crystal; system; method; remark; reduction in lattice thermal conductivity at 300 K [%]; 300 K thermal resistivity rise due to defects [m K/kW]
ZnTe; zinc-site gallium, charge +1, no free-carrier scattering, 1e20 defects/cm³; PBEsol (partly with r2SCAN force constants) + T-matrix and Boltzmann transport; "the same calculation in r2SCAN missed its lab check on dopants that give free carriers; the defect's scattering is probably a little low"; 5.3; 2.6
4H-SiC; aluminum interstitial, 4H polytype, charge +1, no free-carrier scattering, 1e20 defects/cm³, averaged over directions; HSE06 (partly with r2SCAN force constants) + T-matrix and Boltzmann transport; "the same calculation in r2SCAN missed its lab check on dopants that give free carriers; the defect's scattering is probably a little low; from a small supercell, whose images affect the defect strongly"; 55; 2.6